MS2 gives ZrNi in P$\bar{6}$m2 (at 7.5 GPa) (remark: doubtful: it includes the strain energy of another functional's geometry) an enthalpy relative to the P4/nmm phase of 192.9 meV atom⁻¹.